| Compound | Space group | Case | Method | Frequency at which the normalised accumulated lattice thermal conductivity for 100 nm crystallites reaches 50% [cm^-1] | Frequency at which the normalised accumulated lattice thermal conductivity for 100 nm crystallites reaches 90% [cm^-1] |
|---|---|---|---|---|---|
| Cr4SiSe8 | F-43m, cubic | T = 300 K | r2SCAN meta-GGA | 50 | 115 |
| KGa(SeO3)2 | Pnma, orthorhombic | T = 300 K | r2SCAN meta-GGA | 64 | 172 |
| defect chalcopyrite HgGa2Se4 | - | T = 600 K | r2SCAN+rVV10 | 30 | 83 |
| AgBi2O4 | P4/ncc, tetragonal | T = 300 K | r2SCAN meta-GGA | 40 | 214 |
| ScVSbO6 | C2/c, monoclinic | T = 600 K | r2SCAN+U | 88 | 269 |
| MnGaAlO4 | Cmcm, orthorhombic | T = 300 K | r2SCAN+U | 106 | 238 |
| CuScOS | R-3m, rhombohedral | T = 300 K | r2SCAN meta-GGA | 96 | 292 |
| Ba2ZnS3 | Pnma, orthorhombic | T = 300 K | r2SCAN+rVV10 | 46 | 106 |
| Y2CrSbO7 | Imma | at 300 K | r2SCAN+U | 85 | 310 |
| K2CdCr2O8·2H2O | P-1 | at 300 K | r2SCAN meta-GGA | 49 | 151 |
| La2MgO2Se2 | P-4m2 | at 600 K | r2SCAN meta-GGA | 83 | 357 |
| Ba3Cu3Sc4O12 | I4/mcm, tetragonal | T = 600 K | r2SCAN meta-GGA | 55 | 350 |
| α-CaAlF5 | - | T = 300 K | r2SCAN meta-GGA | 103 | 400 |
| Zr2Pd2InSb | I-42d | at 300 K | r2SCAN meta-GGA | 81 | 159 |
| La3Cu3Sb4 | I-43d, cubic | T = 300 K | r2SCAN meta-GGA | 59 | 124 |
| Cr2VSe4 | C2/m, monoclinic | T = 300 K | r2SCAN meta-GGA | 80 | 155 |